Relaxed structures from a DFT study of Na on Cd's site at the Cd core of the 30° Shockley partial in CdTe (F-43m)

They can include metastable forms and reference structures, such as a clean host or a free molecule. Learned potentials proposed many of the starting structures, and made any amorphous part.

The defect in the dipole's cell (Cd287NaTe288, charge +1), relaxed in r2SCAN:
576
Lattice="24.8616 -22.7179 1.0841 23.4425 22.7179 -1.3517 0 0 18.5481" pbc="T T T"
Cd 33.17 11.825 -0.654
Cd 17.093 11.784 -0.554
Cd 30.541 8.032 -0.512
Te 22.474 10.841 -0.484
Te 30.507 10.863 -0.539
Cd 25.152 11.793 -0.479
Te 17.127 14.636 -0.55
Te 25.173 14.635 -0.453
Cd 19.817 15.575 -0.466
Cd 27.848 15.594 -0.49
Te 27.876 7.073 -0.446
Cd 22.484 7.998 -0.446
Te 19.888 18.421 -0.379
Te 27.905 18.434 -0.399
Cd 22.579 19.381 -0.355
Cd 27.952 4.24 -0.342
Cd 25.493 0.46 -0.156
Te 30.821 -0.526 -0.127
Cd 31.091 -3.363 0.112
Cd 33.426 0.458 0.115
Te 36.651 -4.16 0.236
Na 36.854 0.701 0.231
Te 17.763 -8.051 0.345
Cd 36.602 -7.024 0.326
Cd 14.98 -3.347 0.328
Cd 12.402 -7.167 0.617
Cd 39.402 -3.272 0.594
Te 12.365 -4.354 0.732
Te 9.72 -8.07 0.754
Cd 7.136 -3.321 0.887
Te 39.532 -0.469 0.86
Te 47.638 -0.495 0.884
Cd 44.968 0.453 0.931
Te 7.284 -0.477 1.063
Cd 4.63 0.505 1.103
Te 4.895 3.333 1.33
Cd 39.847 4.346 1.324
Cd 7.595 4.275 1.363
Te 7.663 7.118 1.445
Te 39.932 7.16 1.41
Cd 10.369 8.018 1.548
Te 13.13 3.202 1.637
Cd 34.539 8.101 1.639
Cd 13.069 11.828 1.634
Te 37.27 3.314 1.663
Te 15.766 7.071 1.726
Te 34.526 10.919 1.656
Cd 15.778 4.224 1.786
Te 31.896 7.09 1.796
Cd 18.453 8.001 1.817
Te 18.448 10.849 1.771
Te 26.497 10.851 1.838
Cd 21.132 11.79 1.831
Cd 29.169 11.807 1.786
Te 29.175 14.643 1.822
Te 21.241 3.29 1.925
Cd 31.953 4.257 1.886
Te 23.848 7.066 1.877
Cd 26.523 8.013 1.87
Te 21.163 14.635 1.85
Cd 23.844 15.588 1.869
Cd 26.596 19.404 1.931
Te 29.302 3.282 1.977
Cd 23.921 4.227 1.969
Te 23.917 18.43 1.955
Te 18.758 -0.495 2.103
Cd 13.645 0.383 2.127
Cd 21.431 0.458 2.113
Te 26.822 -0.501 2.181
Cd 29.48 0.453 2.184
Te 34.985 -0.414 2.311
Cd 24.406 -18.454 2.447
Te 24.363 -4.264 2.364
Te 32.481 -4.272 2.435
Cd 18.993 -3.32 2.408
Cd 27.04 -3.334 2.361
Te 21.733 -19.429 2.514
Te 24.48 -15.616 2.532
Cd 27.16 -14.663 2.507
Te 27.179 -11.822 2.521
Cd 29.862 -10.883 2.539
Te 21.777 -8.038 2.533
Te 29.847 -8.039 2.486
Cd 24.451 -7.1 2.473
Cd 32.537 -7.12 2.543
Cd 35.133 -3.225 2.459
Cd 19.168 -14.638 2.626
Te 35.248 -11.844 2.615
Cd 21.819 -10.871 2.566
Te 16.356 -4.303 2.608
Te 19.144 -11.811 2.67
Te 37.945 -8.028 2.651
Cd 16.417 -7.129 2.671
Cd 40.643 -7.129 2.848
Cd 13.773 -10.905 2.853
Te 13.758 -8.084 2.915
Te 40.705 -4.279 2.924
Cd 43.404 -3.338 3.021
Cd 8.403 -7.116 3.086
Cd 11.095 -3.301 3.071
Cd 40.901 0.504 3.136
Te 8.433 -4.285 3.191
Te 43.567 -0.495 3.216
Te 11.167 -0.482 3.265
Te 3.354 -0.473 3.447
Cd 8.564 0.567 3.377
Cd 0.681 0.473 3.478
Te 41.185 3.305 3.604
Te 8.959 3.364 3.686
Cd 38.578 8.078 3.735
Cd 11.711 4.242 3.864
Cd 35.896 4.366 3.865
Te 11.704 7.086 3.891
Te 35.895 7.18 3.94
Cd 14.401 8.003 4.037
Te 14.409 10.863 3.967
Cd 33.176 11.834 3.986
Te 17.217 3.306 4.121
Te 19.819 7.084 4.149
Cd 30.543 8.03 4.114
Te 30.514 10.864 4.097
Cd 17.098 11.789 4.086
Te 17.13 14.641 4.085
Cd 27.855 15.604 4.148
Te 33.291 3.312 4.214
Cd 19.895 4.248 4.236
Te 27.877 7.07 4.189
Cd 22.503 8.015 4.193
Te 22.482 10.855 4.153
Cd 25.16 11.802 4.157
Te 25.18 14.643 4.184
Cd 19.819 15.576 4.167
Te 19.892 18.423 4.247
Te 27.916 18.445 4.241
Te 25.282 3.286 4.3
Cd 27.949 4.234 4.286
Cd 22.583 19.38 4.277
Te 14.939 -0.509 4.548
Te 22.788 -0.486 4.457
Te 30.811 -0.514 4.524
Cd 17.557 0.505 4.472
Cd 25.46 0.455 4.481
Cd 33.434 0.48 4.468
Cd 28.424 -18.445 4.744
Te 20.338 -4.262 4.734
Te 28.404 -4.269 4.691
Cd 23.004 -3.316 4.672
Cd 31.09 -3.346 4.728
Te 25.738 -19.407 4.76
Cd 20.412 -18.457 4.833
Te 28.503 -15.604 4.823
Cd 25.831 -10.881 4.838
Te 25.801 -8.041 4.794
Cd 20.425 -7.097 4.849
Cd 28.481 -7.11 4.796
Te 36.601 -4.179 4.81
Te 20.473 -15.621 4.934
Cd 23.147 -14.662 4.853
Cd 31.195 -14.664 4.858
Te 23.153 -11.824 4.881
Te 31.22 -11.817 4.86
Cd 33.916 -10.895 4.937
Te 33.919 -8.035 4.871
Cd 36.596 -7.045 4.947
Cd 15.031 -3.312 4.926
Cd 17.797 -10.879 4.996
Te 17.761 -8.051 4.99
Te 15.123 -11.817 5.162
Cd 12.417 -7.149 5.243
Cd 39.31 -3.358 5.226
Te 12.415 -4.328 5.335
Te 9.734 -8.058 5.392
Cd 7.146 -3.301 5.522
Te 39.605 -0.494 5.529
Te 47.608 -0.493 5.502
Cd 44.941 0.465 5.528
Te 7.377 -0.463 5.744
Cd 12.475 0.388 5.68
Cd 4.702 0.492 5.781
Cd 39.94 4.332 5.934
Te 4.911 3.328 5.975
Cd 7.612 4.269 6.015
Te 39.926 7.148 6.041
Cd 37.209 0.742 6.113
Te 7.672 7.112 6.101
Te 13.024 3.196 6.171
Te 37.234 3.5 6.247
Cd 10.383 7.995 6.237
Cd 34.539 8.091 6.262
Te 34.53 10.911 6.292
Cd 13.065 11.834 6.272
Cd 15.736 4.124 6.392
Te 15.735 7.001 6.361
Te 31.891 7.101 6.438
Te 18.437 10.825 6.408
Cd 29.174 11.812 6.42
Cd 31.94 4.274 6.506
Te 23.856 7.072 6.517
Cd 18.415 7.97 6.455
Cd 26.531 8.018 6.506
Te 26.503 10.855 6.474
Cd 21.12 11.775 6.468
Te 21.156 14.623 6.484
Te 29.182 14.648 6.458
Cd 23.837 15.579 6.505
Te 21.256 3.294 6.571
Te 29.297 3.288 6.617
Cd 23.932 4.235 6.612
Te 23.909 18.423 6.589
Cd 26.587 19.393 6.566
Te 18.83 -0.501 6.809
Te 26.822 -0.494 6.815
Te 34.844 -0.489 6.839
Cd 21.489 0.467 6.794
Cd 29.482 0.462 6.829
Te 24.363 -4.262 6.995
Cd 27.039 -3.327 6.996
Te 21.726 -19.423 7.145
Cd 24.403 -18.45 7.078
Cd 27.157 -14.657 7.138
Te 29.851 -8.031 7.121
Cd 24.45 -7.1 7.109
Te 32.492 -4.253 7.065
Cd 18.99 -3.338 7.056
Cd 35.191 -3.341 7.102
Te 24.477 -15.613 7.166
Te 27.179 -11.816 7.157
Cd 21.819 -10.87 7.202
Cd 29.863 -10.877 7.17
Te 21.775 -8.036 7.168
Cd 32.538 -7.106 7.17
Cd 19.164 -14.642 7.257
Te 35.252 -11.859 7.268
Te 19.144 -11.816 7.306
Te 37.944 -8.021 7.284
Cd 16.413 -7.106 7.31
Te 16.341 -4.283 7.257
Cd 13.77 -10.89 7.487
Cd 40.645 -7.129 7.482
Te 40.7 -4.27 7.547
Te 13.753 -8.069 7.554
Cd 43.415 -3.354 7.65
Cd 8.41 -7.107 7.721
Cd 11.131 -3.348 7.673
Te 8.449 -4.274 7.825
Cd 40.989 0.509 7.845
Te 43.617 -0.508 7.859
Te 11.4 -0.566 8.053
Te 3.308 -0.481 8.055
Cd 0.645 0.482 8.09
Cd 8.715 0.496 8.097
Te 8.979 3.313 8.338
Te 41.187 3.313 8.256
Cd 38.59 8.081 8.37
Cd 11.743 4.092 8.535
Te 11.723 6.981 8.549
Cd 35.867 4.382 8.589
Te 35.901 7.187 8.577
Te 14.404 10.85 8.599
Cd 33.173 11.823 8.619
Cd 14.39 7.989 8.662
Te 30.508 10.865 8.737
Cd 17.093 11.784 8.717
Te 17.128 14.638 8.717
Te 17.155 3.272 8.761
Te 33.281 3.315 8.848
Te 19.802 7.053 8.778
Te 27.876 7.076 8.831
Cd 22.485 7.997 8.826
Cd 30.538 8.035 8.758
Te 22.475 10.841 8.787
Cd 25.153 11.793 8.792
Te 25.174 14.634 8.819
Cd 19.821 15.57 8.803
Cd 27.849 15.593 8.783
Te 25.291 3.289 8.942
Cd 19.85 4.208 8.864
Cd 27.954 4.244 8.929
Te 19.895 18.418 8.882
Te 27.906 18.434 8.873
Cd 22.587 19.381 8.914
Te 14.681 -0.603 9.027
Cd 17.363 0.452 9.04
Te 22.834 -0.49 9.118
Cd 25.498 0.461 9.135
Te 30.865 -0.505 9.153
Cd 33.493 0.509 9.159
Te 28.413 -4.261 9.325
Cd 23.018 -3.324 9.312
Te 25.731 -19.403 9.391
Cd 28.416 -18.439 9.37
Te 25.806 -8.035 9.431
Cd 28.487 -7.104 9.433
Te 20.352 -4.266 9.377
Cd 31.1 -3.344 9.37
Cd 20.427 -18.448 9.472
Te 28.494 -15.599 9.455
Cd 23.151 -14.659 9.49
Cd 31.179 -14.648 9.488
Te 23.156 -11.821 9.518
Te 31.216 -11.803 9.495
Cd 25.834 -10.877 9.476
Te 33.915 -8.017 9.504
Cd 20.429 -7.1 9.491
Te 36.618 -4.185 9.474
Te 20.473 -15.615 9.57
Cd 17.799 -10.88 9.63
Cd 33.909 -10.873 9.565
Te 17.763 -8.052 9.62
Cd 36.602 -7.062 9.59
Cd 14.98 -3.348 9.602
Te 15.123 -11.817 9.792
Cd 12.402 -7.168 9.892
Cd 39.336 -3.376 9.871
Te 9.721 -8.072 10.03
Te 12.365 -4.355 10.007
Te 47.64 -0.494 10.15
Cd 7.137 -3.32 10.16
Te 39.612 -0.502 10.175
Cd 44.979 0.468 10.182
Te 7.285 -0.477 10.335
Cd 4.632 0.507 10.37
Te 4.895 3.334 10.603
Cd 7.596 4.276 10.637
Cd 39.955 4.356 10.597
Te 7.664 7.119 10.719
Te 39.929 7.163 10.684
Cd 37.249 0.749 10.84
Cd 10.37 8.019 10.822
Te 13.13 3.202 10.912
Te 37.25 3.506 10.921
Cd 34.54 8.094 10.905
Te 34.529 10.912 10.93
Cd 13.071 11.825 10.909
Te 15.765 7.072 10.999
Te 18.448 10.849 11.042
Cd 15.777 4.225 11.06
Te 31.894 7.099 11.075
Cd 18.453 8.001 11.09
Cd 26.519 8.017 11.144
Te 26.495 10.854 11.112
Cd 21.133 11.787 11.103
Cd 29.168 11.808 11.061
Te 21.164 14.633 11.121
Te 29.174 14.644 11.097
Cd 23.846 15.587 11.141
Te 21.241 3.292 11.199
Cd 23.921 4.23 11.244
Cd 31.94 4.274 11.163
Te 23.845 7.068 11.152
Te 23.919 18.43 11.225
Cd 26.599 19.404 11.203
Te 29.303 3.284 11.256
Te 18.756 -0.495 11.378
Cd 13.643 0.383 11.402
Cd 21.429 0.46 11.389
Te 26.858 -0.491 11.461
Te 34.875 -0.484 11.516
Cd 29.524 0.459 11.466
Te 24.373 -4.257 11.64
Cd 27.05 -3.326 11.636
Cd 24.41 -18.448 11.719
Cd 24.456 -7.095 11.748
Te 32.495 -4.253 11.709
Cd 18.992 -3.319 11.682
Te 21.73 -19.419 11.785
Te 24.479 -15.61 11.805
Cd 27.161 -14.658 11.78
Te 27.182 -11.815 11.795
Cd 21.822 -10.868 11.84
Cd 29.866 -10.875 11.813
Te 21.782 -8.034 11.807
Te 29.853 -8.028 11.76
Cd 32.543 -7.11 11.818
Cd 35.191 -3.353 11.766
Cd 19.172 -14.633 11.898
Te 19.145 -11.808 11.944
Te 35.249 -11.842 11.89
Te 37.946 -8.027 11.927
Cd 16.417 -7.13 11.945
Te 16.355 -4.303 11.883
Cd 13.774 -10.908 12.127
Cd 40.65 -7.141 12.121
Te 13.758 -8.087 12.19
Te 40.711 -4.281 12.188
Cd 43.425 -3.363 12.29
Cd 11.094 -3.301 12.345
Cd 8.402 -7.115 12.358
Te 8.431 -4.284 12.466
Te 11.165 -0.482 12.54
Te 43.634 -0.516 12.489
Cd 41.014 0.506 12.496
Te 3.362 -0.473 12.716
Cd 0.693 0.478 12.741
Cd 8.562 0.568 12.65
Te 41.193 3.31 12.902
Te 8.958 3.364 12.96
Cd 38.6 8.081 13.028
Cd 11.71 4.242 13.138
Te 11.704 7.086 13.165
Te 35.905 7.197 13.217
Te 14.408 10.863 13.244
Cd 35.875 4.399 13.276
Cd 14.401 8.003 13.312
Cd 33.174 11.835 13.257
Te 17.215 3.306 13.395
Te 19.817 7.085 13.423
Cd 30.537 8.031 13.398
Te 22.479 10.857 13.428
Te 30.513 10.864 13.373
Cd 17.099 11.784 13.359
Cd 25.158 11.805 13.432
Te 17.132 14.635 13.358
Cd 19.824 15.566 13.442
Cd 27.853 15.606 13.422
Te 33.289 3.322 13.498
Cd 19.892 4.25 13.51
Te 27.873 7.074 13.463
Cd 22.5 8.018 13.468
Te 25.177 14.645 13.459
Te 19.899 18.412 13.522
Te 27.913 18.446 13.516
Te 25.284 3.289 13.574
Cd 27.949 4.241 13.565
Cd 22.587 19.377 13.55
Te 22.795 -0.483 13.728
Cd 17.554 0.505 13.745
Cd 25.467 0.457 13.749
Te 14.937 -0.509 13.823
Te 30.89 -0.503 13.8
Cd 23.007 -3.313 13.945
Cd 33.51 0.525 13.853
Te 25.738 -19.403 14.031
Cd 28.425 -18.442 14.016
Te 20.341 -4.26 14.007
Te 28.424 -4.256 13.965
Cd 31.112 -3.345 14.023
Cd 20.432 -18.445 14.115
Te 28.504 -15.601 14.095
Cd 23.15 -14.657 14.129
Cd 31.196 -14.661 14.131
Te 31.221 -11.813 14.134
Cd 25.835 -10.874 14.113
Te 25.81 -8.033 14.069
Te 33.919 -8.029 14.147
Cd 20.427 -7.096 14.124
Cd 28.49 -7.1 14.074
Te 36.619 -4.186 14.125
Te 20.473 -15.612 14.21
Te 23.157 -11.819 14.156
Cd 33.916 -10.891 14.212
Cd 36.602 -7.064 14.235
Cd 15.03 -3.312 14.2
Cd 17.801 -10.878 14.273
Te 17.763 -8.05 14.264
Te 15.127 -11.817 14.437
Cd 12.416 -7.149 14.516
Cd 39.34 -3.373 14.508
Te 12.413 -4.328 14.609
Te 9.733 -8.058 14.664
Cd 7.144 -3.3 14.796
Te 39.651 -0.511 14.811
Te 47.642 -0.498 14.772
Cd 44.99 0.479 14.807
Te 7.375 -0.462 15.018
Cd 12.472 0.388 14.955
Cd 4.7 0.492 15.056
Te 4.909 3.329 15.248
Cd 37.261 0.748 15.301
Cd 7.611 4.269 15.289
Cd 39.949 4.317 15.262
Te 39.93 7.137 15.33
Te 13.023 3.196 15.445
Te 7.671 7.112 15.374
Cd 10.382 7.995 15.511
Cd 34.527 8.099 15.54
Te 37.236 3.497 15.597
Te 15.735 7.001 15.635
Te 34.527 10.917 15.564
Cd 13.064 11.834 15.551
Cd 15.735 4.124 15.667
Te 31.89 7.089 15.713
Cd 18.414 7.97 15.731
Te 18.435 10.825 15.684
Te 26.5 10.857 15.748
Cd 21.118 11.775 15.745
Cd 29.172 11.814 15.695
Te 29.18 14.65 15.732
Te 21.254 3.295 15.844
Cd 31.955 4.26 15.836
Te 23.854 7.074 15.79
Cd 26.528 8.02 15.783
Te 21.154 14.623 15.765
Cd 23.835 15.579 15.782
Cd 26.584 19.393 15.843
Te 29.304 3.291 15.89
Cd 23.93 4.238 15.884
Te 23.905 18.423 15.867
Te 18.829 -0.501 16.08
Te 26.834 -0.493 16.078
Cd 21.487 0.469 16.062
Cd 29.495 0.467 16.08
Te 34.914 -0.451 16.212
Te 24.366 -4.26 16.267
Cd 18.99 -3.338 16.328
Cd 27.042 -3.326 16.268
Te 21.73 -19.413 16.428
Cd 24.408 -18.446 16.354
Te 24.481 -15.609 16.439
Cd 27.161 -14.653 16.412
Te 27.184 -11.811 16.431
Cd 29.868 -10.869 16.446
Te 21.777 -8.035 16.441
Te 29.86 -8.023 16.396
Cd 24.452 -7.098 16.383
Te 32.516 -4.237 16.354
Cd 35.223 -3.332 16.439
Cd 19.166 -14.644 16.544
Te 35.252 -11.859 16.542
Cd 21.82 -10.87 16.478
Cd 32.548 -7.093 16.454
Te 16.341 -4.283 16.53
Te 19.145 -11.817 16.582
Te 37.943 -8.022 16.573
Cd 16.413 -7.106 16.584
Cd 13.77 -10.889 16.763
Te 13.753 -8.068 16.826
Cd 40.648 -7.139 16.758
Te 40.713 -4.287 16.823
Cd 43.42 -3.359 16.926
Cd 11.129 -3.348 16.947
Cd 8.409 -7.106 16.994
Te 8.447 -4.274 17.099
Te 43.676 -0.52 17.113
Cd 41.04 0.442 17.239
Te 11.397 -0.566 17.328
Te 3.312 -0.481 17.332
Cd 0.648 0.482 17.376
Cd 8.712 0.496 17.373
Te 8.977 3.312 17.612
Te 41.192 3.287 17.562
Cd 38.589 8.085 17.66
Cd 11.742 4.091 17.809
Te 11.722 6.98 17.823
Te 35.894 7.207 17.847
Cd 14.389 7.987 17.936
Te 14.405 10.847 17.875
Te 17.155 3.271 18.034
Te 33.31 3.275 18.138
Cd 19.85 4.208 18.138
Cd 35.909 4.419 18.056
Te 19.802 7.052 18.054
Te 25.288 3.289 18.211
Te 14.682 -0.602 18.299
Cd 17.365 0.451 18.314
Te 22.829 -0.492 18.385
Cd 28.417 -18.439 18.645
Te 20.35 -4.266 18.649
Te 28.402 -4.27 18.597
Cd 23.016 -3.325 18.583
Te 25.732 -19.403 18.667
Te 28.495 -15.599 18.729
Te 25.802 -8.04 18.705
Cd 28.483 -7.112 18.709
Cd 20.409 -18.455 18.762
Te 20.479 -15.619 18.849
Cd 23.153 -14.662 18.767
Cd 31.18 -14.647 18.762
Te 23.155 -11.823 18.792
Te 31.218 -11.802 18.769
Cd 25.833 -10.88 18.75
Cd 33.911 -10.869 18.839
Te 33.924 -8.014 18.78
Cd 20.429 -7.1 18.764
Cd 17.799 -10.879 18.907
Te 15.123 -11.812 19.065
